[hybrid DFT (HSE06)] hexagonal AlCrTaC in P-6m2, neutral missing aluminum atom (next to 6 Al and 6 Ta), 32-atom cell: density of states N(E) averaged over approximately EF ± 0.4 eV = 0.282 states/eV per atom, spin polarization P close to the Fermi level = 17.72 %, maximum site-projected spin moment = 2.101 μ_B
[hybrid DFT (HSE06)] tetragonal RhPdCaGe₂ in I-4m2, neutral missing germanium atom, 25-atom cell: density of states N(E) averaged over approximately EF ± 0.4 eV = 0.408 states/eV per atom
[SOGGA] orthorhombic Al₄PtNiCo₆Ir₄ in Fmmm: density of states N(E) averaged over approximately EF ± 0.4 eV = 1.167 states/eV per atom, spin polarization P close to the Fermi level = -30.48 %, maximum site-projected spin moment = 1.487 μ_B
[BEEF-vdW] tetragonal CoSr₂O₂Br₂ in I4/mmm, nitrogen substitutional on oxygen, 1 in 10: density of states N(E) averaged over approximately EF ± 0.4 eV = 0.272 states/eV per atom, spin polarization P close to the Fermi level = -66.94 %, total magnetic moment per cell = 12.88 μ_B, maximum site-projected spin moment = 2.229 μ_B
[OFR2] tetragonal ZnPt₃Ca₂Si₄ in P-4m2, neutral native silicon interstitial, 40-atom cell: density of states N(E) averaged over approximately EF ± 0.4 eV = 0.363 states/eV per atom
[r2SCAN+SOC] rhombohedral GaCuNiSr in R3m: density of states N(E) averaged over approximately EF ± 0.4 eV = 0.530 states/eV per atom
[DFT (r2SCAN)] hexagonal Fe₂Mn₃Ge₃ in P6₃/mcm, osmium substitutional on iron, 1 in 8: density of states N(E) averaged over approximately EF ± 0.4 eV = 0.475 states/eV per atom, spin polarization P close to the Fermi level = -29.09 %, total magnetic moment per cell = 56.63 μ_B, maximum site-projected spin moment = 3.595 μ_B
[DFT (LDA)] cubic SrSiS₃ in Pm-3m: density of states N(E) averaged over approximately EF ± 0.4 eV = 0.421 states/eV per atom
[DFT (r2SCAN)] Ru2Al3 in I4/mmm: density of states N(E) averaged over approximately EF ± 0.4 eV = 0.292 states/eV per atom
[DFT-PBEsol] trigonal ZnCoZr in P31m, manganese substitutional on cobalt (9-fold site), 1 in 9: density of states N(E) averaged over approximately EF ± 0.4 eV = 0.889 states/eV per atom
[GAM] epsilon-SnAg₃: density of states N(E) averaged over approximately EF ± 0.4 eV = 0.252 states/eV per atom
[SCAN+rVV10] MgNi2P2 in I4/mmm: density of states N(E) averaged over approximately EF ± 0.4 eV = 0.413 states/eV per atom
[r2SCAN+SOC] triclinic IrLa₆P₂Se₃ in P-1: density of states N(E) averaged over approximately EF ± 0.4 eV = 0.522 states/eV per atom
[MS-PBEl] PtRh2S4 in I41/amd: density of states N(E) averaged over approximately EF ± 0.4 eV = 0.511 states/eV per atom
[v2-sregTM] AuAgIn in I4mm: density of states N(E) averaged over approximately EF ± 0.4 eV = 0.326 states/eV per atom
[MS0] InZr₂N MAX phase, sulfur substitutional on nitrogen, 1 in 8: density of states N(E) averaged over approximately EF ± 0.4 eV = 0.398 states/eV per atom
[HSEsol] Mn2Ag2AlS6 in C2/m: density of states N(E) averaged over approximately EF ± 0.4 eV = 0.144 states/eV per atom, spin polarization P close to the Fermi level = 99.62 %, maximum site-projected spin moment = 3.518 μ_B
[HSE03] monoclinic TaTi₂Si₄Ge₂ in C2: density of states N(E) averaged over approximately EF ± 0.4 eV = 0.265 states/eV per atom, mixing enthalpy with respect to C222 Ti₂TaGe₆ and C222 Ti₂TaSi₆ = 15.26 meV per atom
[HISS] hexagonal AlCuTi in P-6m2, neutral missing titanium atom, 36-atom cell: density of states N(E) averaged over approximately EF ± 0.4 eV = 0.488 states/eV per atom
[r2SCAN+D3(BJ)] In4Sb3Se in I-42m, neutral In-on-Sb antisite (site 1 of 2), 32-atom cell: density of states N(E) averaged over approximately EF ± 0.4 eV = 0.202 states/eV per atom
[DFT-PBEsol] monoclinic NbHf₄CN₄ in Cm, neutral missing nitrogen atom (site 4 of 4), 30-atom cell: density of states N(E) averaged over approximately EF ± 0.4 eV = 0.322 states/eV per atom
[BEEF-vdW] trigonal Cu₂MgCaP₂ in P-3m1, neutral native calcium interstitial, 24-atom cell: density of states N(E) averaged over approximately EF ± 0.4 eV = 0.250 states/eV per atom
[DFT (r2SCAN)] monoclinic ordered Hf₀.₆Zr₀.₄N in Cm: density of states N(E) averaged over approximately EF ± 0.4 eV = 0.307 states/eV per atom
[hybrid DFT (HSE06)] tetragonal SnRu₂U₂ in P4/mbm: density of states N(E) averaged over approximately EF ± 0.4 eV = 0.769 states/eV per atom